Formula  Space group  System  Method  Remark  Result
CoTa2  Fm-3m, no. 225  -  PBE  -  density of states within about 0.4 eV of the Fermi level 1.181 states/eV per atom; spin polarisation near the Fermi level 9.91 %; largest spin moment on one atom 0.449 μB
ordered In0.5Ga0.5S  -  free-standing 2D crystal, bilayer, 180° twist, S on top of S  PBEsol  -  calculated smallest direct gap 1.634 eV
HfSnCl8  P2  1 + 1 superlattice  HSE06@PBE  -  calculated band gap 3.8 eV
HfSSe  -  free-standing 2D crystal, 2L, parallel, top-layer S over bottom-layer Hf  PBE+D3(BJ)  doubtful  ionization energy 5.7 eV